First-principles data

[GGA-PBE] Ni2Ga3 (P-3m1), (0001) surface, 14.8 Å film: average DOS within approximately ±0.2 eV of the Fermi level = 0.280 states/eV per atom
[GGA-PBEsol] Cu4Pt (R-3m): average DOS within approximately ±0.2 eV of the Fermi level = 0.340 states/eV per atom
[r²SCAN] (010)-oriented Ag2AlCu surface (Cm), 8.9 Å slab: average DOS within approximately ±0.2 eV of the Fermi level = 0.310 states/eV per atom
[PW91] (100)-oriented Au2LaSi2 surface (I4/mmm), 8.8 Å slab: average DOS within approximately ±0.2 eV of the Fermi level = 0.527 states/eV per atom
[GGA-PBE] SiC (silicon carbide) (Cm), (010) surface plane, 7.0 Å slab: average DOS within approximately ±0.2 eV of the Fermi level = 0.185 states/eV per atom
[LDA] (001)-oriented Au2Mn surface (I4/mmm), 4.3 Å slab: average DOS within approximately ±0.2 eV of the Fermi level = 0.481 states/eV per atom, spin polarisation in the vicinity of the Fermi level = -35.90 %, maximum site-projected spin moment = 3.973 Bohr magnetons
[r²SCAN] orthorhombic tungsten ditelluride, 2D slab, 1-layer: average DOS within approximately ±0.2 eV of the Fermi level = 0.147 states/eV per atom
[r²SCAN] NbSi2 (niobium disilicide), (0001) surface slab, ~9 Å thick, outermost Nb replaced by Cr: average DOS within approximately ±0.2 eV of the Fermi level = 0.576 states/eV per atom, spin polarisation in the vicinity of the Fermi level = -4.17 %, maximum site-projected spin moment = 3.070 Bohr magnetons